DFT results

## Mo(110) + 3.6 S/nm² (adsorbed on the bare surface), reaction 1/2 S2(g) → S(surface), 0.84 nm² supercell
rev-vdW-DF2//r2SCAN+rVV10 results
remark: r2SCAN+rVV10 missed its lab check
cumulative average reaction energy up to this coverage, starting from zero: -3.89 eV
average ΔE of reaction over the coverage range from 1.2 per nm² to the present coverage: -3.96 eV

## the reaction Al(CH3CH(CH2)CH3)(Cp)* → Al(CH3CH(CH2)CH3)* + (Cp)* on Al-terminated θ-CuAl2(001)
rev-vdW-DF2 results
remark: this method puts whole depositions too far uphill; a bond is so stretched that an adsorbate may be little more than its pieces
energy of reaction with all species adsorbed separately: -0.19 eV

## gas-phase abstraction Ru(EtCp)2 + OH → Ru(cyclo[C(CHCH3)CHCHCHCH])(EtCp) + H2O
ωB97M-V//ωB97X-D3(BJ) results
remark: this method missed its lab check on activation energies
ΔH‡ (298 K, doublet path, vs. separated reactants): -17.3 kJ mol⁻¹

## cubic La2O3 (Ia-3), Ge on La's site, on the 8a site with 6 O neighbours at a mean 2.45 Å
r2SCAN with HSE06 band edges results
remark: such peaks were too low in GaN; this method missed its lab check on levels
PL band maximum ħω_max for radiative capture of a CBM electron in charge state 0: 1.29 eV